crystal, symmetry, theory, result
C12H9Ag3As2N2O12, No. 2, r2SCAN+rVV10, Bader volume averaged over Ag sites 19.7 Å³; Bader volume averaged over C sites 10.3 Å³; Bader volume averaged over As sites 8.9 Å³; Bader volume averaged over O sites 15.7 Å³; Bader volume averaged over N sites 7.0 Å³; Bader volume averaged over H sites 4.3 Å³
SrZnSbBr, R-3m, r2SCAN+rVV10, main component Vzz of the EFG tensor at Sr 1.25 ×10²¹ V/m²; Sr-site field-gradient asymmetry parameter 0.00; size of the Sr NMR quadrupolar coupling CQ 9.19 MHz; position of the highest-frequency peak in the strontium NQR spectrum 1.53 MHz; main component Vzz of the EFG tensor at Zn 1.03 ×10²¹ V/m²; Zn-site field-gradient asymmetry parameter 0.00
Cu2GeTe2Se, No. 44, r2SCAN+rVV10, λ at the reflectance dip 570 nm; dip reflectivity R_dip 26 %
SrCoTeO6, No. 5, HSE06 hybrid DFT, calculated Eg 3.1 eV
Ge3Se2I2, No. 12, r2SCAN+rVV10 shifted to the HSE06 gap, "refractive index n for 589 nm light polarised almost normal to the a–b plane 4.09; refractive index along the b axis at 589 nm 5.85; n (λ = 589 nm, E at 8° to a) 5.89"
Rb2TlNpS4, No. 10, r2SCAN+rVV10, electron effective mass along the b axis 1.6 m₀; electron effective mass me* at 3° to [10−1] 13 m₀
Ag2TiV2S6, C2/m, r2SCAN meta-GGA, splitting between the top valence band and the next same-spin band 0.25 eV
Ti5Al, No. 189, r2SCAN meta-GGA, hyperbolic bandwidth 0.00 eV; mean interband ε″ (800–2500 nm) 46
Y4CuBi, No. 11, r2SCAN meta-GGA, density of states at the Fermi level 0.62 per eV per atom
TlNdBr4, No. 15, r2SCAN+rVV10, me* 3.30 m₀
K2Ag2TeO6, No. 12, r2SCAN meta-GGA, Bader volume averaged over K sites 19.0 Å³; Bader volume averaged over Ag sites 17.0 Å³; Bader volume averaged over Te sites 8.8 Å³; Bader volume averaged over O sites 14.6 Å³
NiRhSe4, No. 10, r2SCAN+rVV10, magnetic moment 0.0 μ_B/atom
KNa2PO3S, No. 8, r2SCAN meta-GGA, average Bader charge of K 0.85 e; average Bader charge of Na 0.87 e; average Bader charge of P 3.42 e; average Bader charge of O -1.60 e; average Bader charge of S -1.22 e
Li2SiAs2, Ibam, r2SCAN meta-GGA, calculated direct band gap 1.31 eV
Y8GeAs3Se4, No. 166, r2SCAN meta-GGA, hyperbolic bandwidth 0.00 eV; mean interband ε″ (800–2500 nm) 0.82
MgGaSb, Pnma, r2SCAN meta-GGA, occupation n_4s per Ga atom 1.8; occupied Ga 4s band centre relative to EF -5.19 eV; occupation n_4p per Ga atom 1.7; occupation n_5s per Sb atom 1.6; occupied Sb 5s band centre relative to EF -9.92 eV; occupation n_5p per Sb atom 4.1